GeSi7 (P1), P_{Si} center (site 6 of 14), 1 in every 28 substituted
functional: r2SCAN
substitution energy: 0.31 eV

Na5HCl4 (C2/m)
functional: OFR2
computed band gap: 4.52 eV

D019 MoCo3 (P63/mmc), Al substituting for Mo, 25% Al
functional: r2SCAN
density of states within about 0.4 eV of the Fermi level: 0.874 states/eV per atom
spin polarisation near the Fermi level: -36.80 %
net spin moment of the cell: 7.119 μB
largest spin moment on one atom: 0.911 μB

AsSc5Se5(100) (C2/m), film 11.4 angstroms in thickness
functional: r2SCAN
density of states within about 0.2 eV of the Fermi level: 0.534 states/eV per atom